First-principles data

We ran HSE06 hybrid DFT on a Ge dopant on a La site complexed with a N dopant on an O site in A-La2O3 (charge +3, spin 1/2, on the O site with 4 La at a mean 2.39 Å, about C1 symmetry, nucleus: N with 1 O at 1.35 Å, 1 Ge at 1.91 Å and 2 La at 2.71 to 2.86 Å, part of the defect and with the most spin) and found that its smallest-magnitude principal value of the ¹⁴N hyperfine tensor is -3.59 MHz, its nitrogen-14 hyperfine interaction tensor eigenvalue with the middle absolute value is -6.51 MHz, its principal ¹⁴N hyperfine coupling constant of largest magnitude is 94.0 MHz and its part of the ¹⁴N hyperfine constant a_iso due to core-electron spin polarization is -33.1 MHz.